the TiVRuSn(110) surface (space group F-43m, cubic) (slab thickness = 8.9 Å) was studied in r²SCAN+D3(BJ), where its density of states within about 0.2 eV of the Fermi level equals 0.424 states/eV per atom, its spin polarisation near the Fermi level equals 80.25 % and its largest spin moment on one atom equals 2.597 μB.
CaPtCuGa2 (space group P4/nmm, tetragonal) was studied in PET-OMat-S (machine-learned potential), where its volume equals 18.8 Å³ per atom.
Within PBEsol, vanadium on the Nb site in Ti3NbN (space group R-3m, rhombohedral) (sublattice concentration 1/7) is found to have a density of states within about 0.4 eV of the Fermi level of 0.696 states/eV per atom.
Within TM, the TaFeGe(010) surface (space group Pnma, orthorhombic) (slab thickness = 3.8 Å) (remark: doubtful) is found to have a work function of 4.37 eV.